First-principles data

Crystal, Symmetry, Theory, Result
YSiTe3, R-3, r²SCAN+rVV10, density 5.01 g/cm³; cohesive energy 4.24 eV/atom
ScZr2O5Br, P21/c, r²SCAN+D4, density 5.11 g/cm³; energy above competing phases 34 meV/atom